{"compound": "Mg2RhAu", "space_group": "Fm-3m", "method": "HSE", "remark": "doubtful: it includes the strain energy of another functional's geometry", "ΔHf [eV/atom]": -0.62}
{"compound": "Ni4Al", "space_group": "Imma", "method": "MACE-MPA-0 (machine-learned potential)", "ΔHf [eV/atom]": -0.27}
{"compound": "Pd5Ag3", "space_group": "Cmmm", "method": "PET-MAD-S 1.6 (machine-learned potential)", "ΔHf [eV/atom]": -0.03}
{"compound": "ordered Cd0.25Zn0.75Se0.625S0.125Te0.25", "space_group": "Cm", "method": "GGA-PBEsol", "ΔHf [eV/atom]": -0.56}
{"compound": "Hf4NiPd7Sn4", "space_group": "P-43m", "method": "r²SCAN", "ΔHf [eV/atom]": -0.67}
{"compound": "SrLaPd2As2", "space_group": "P-3m1", "method": "SevenNet-0 (machine-learned potential)", "ΔHf [eV/atom]": -1.13}
{"compound": "ordered Ta0.5Nb0.5Mo", "space_group": "Cmm2", "method": "GGA-PBEsol", "ΔHf [eV/atom]": -0.07}
{"compound": "MnFe2PtNi2", "space_group": "Pm", "method": "GGA-PBEsol", "ΔHf [eV/atom]": -0.05}
{"compound": "BiSbGeO5", "space_group": "Cm", "method": "GGA-PBEsol", "ΔHf [eV/atom]": -1.51}
{"compound": "ordered Cd0.6Zn0.4S0.4Te0.6", "space_group": "R3m", "method": "r²SCAN", "ΔHf [eV/atom]": -0.61}
{"compound": "TaW7As8", "space_group": "Cm", "method": "vdW-DF2", "remark": "doubtful: it includes the strain energy of another functional's geometry", "ΔHf [eV/atom]": 0.30}
{"compound": "BeCu", "space_group": "Pm-3m", "method": "r²SCAN", "ΔHf [eV/atom]": -0.12}
{"compound": "Be2Cu4SnGeS8", "space_group": "C2", "method": "MS2", "remark": "doubtful: it includes the strain energy of another functional's geometry", "ΔHf [eV/atom]": -0.53}
{"compound": "BaLaSi2", "space_group": "Cmcm", "method": "GGA-PBEsol", "ΔHf [eV/atom]": -0.65}
{"compound": "ordered SiSe0.5S0.5", "space_group": "P1", "method": "LDA", "remark": "doubtful: it includes the strain energy of another functional's geometry", "ΔHf [eV/atom]": -0.36}
{"compound": "HfTaSe2Te2", "space_group": "Cm", "method": "PET-OMat-S (machine-learned potential)", "remark": "doubtful: it includes the strain energy of another functional's geometry", "ΔHf [eV/atom]": -0.79}